Simulation summary

Task: estimate the optB88-vdW result for monoclinic NbWMoS6 [Cm] (remark: doubtful: it includes the strain energy of another functional's geometry).
Answer: ΔEf -1.17 eV per atom